Calculated properties

Calcium replacing lanthanum (next to 12 La) in La7Zr in Fm-3m (1 out of 28) was studied in r²SCAN+SOC, where its density of states within about 0.4 eV of the Fermi energy equals 1.461 states/eV per atom. YAu4Sn in P4/mmm was studied in r²SCAN+SOC, where its density of states within about 0.2 eV of the Fermi energy equals 0.349 states/eV per atom. A (100) film of Ca2Pd2Cu (~7 Å thick, indexed on the ordered crystal's axes, outermost Ca replaced by Ba) was studied in r2SCAN, where its density of states within about 0.2 eV of the Fermi energy equals 0.370 states/eV per atom. a (001)-oriented silver iron oxide surface in C2/c (7.4 Å slab) was studied in r2SCAN (remark: doubtful: it includes the strain energy of another functional's geometry), where its surface energy σ equals 0.26 J m-2. Within HISS, a (010)-oriented strontium zirconium selenide surface in Pnma (5.9 Å slab) is found to have an ionization potential of 6.76 eV. TiW2NbO8 in Cmmm was studied in PBEsol, where its cell volume per atom equals 11.0 Å3/atom. Ti3Pt2NiAl3 in P-62m was studied in HSE06, where its computed band gap equals 0.00 eV. A neutral aluminum vacancy in VAl2Cl8 in C2/c (supercell size: 44 atoms) was studied in r²SCAN+rVV10, where its total magnetization of the cell equals 9 μB and its maximum spin magnetic moment on a single atom equals 2.521 μB.